DFT results

Be4N2Se (Fd-3m) was studied in diffusion Monte Carlo on cohesion (with LDA's fixed nodes, against r²SCAN), where its cohesive energy correction ΔE_coh from diffusion quantum Monte Carlo equals -0.22 eV/atom.
Within diffusion Monte Carlo on cohesion (with LDA's fixed nodes, against r²SCAN), Ca6ZrSi4 (P-43m) is found to have a cohesive energy correction ΔE_coh from diffusion quantum Monte Carlo of -0.24 eV/atom.